Calculated properties

Compound	Space group	Case	Functional	Remark	Formation energy [eV]
ScAlO3	R3c	neutral Sc-on-Al antisite, 40-atom cell, from the pure elements	DFT (r2SCAN)	doubtful: it includes the strain energy of another functional's geometry	-0.89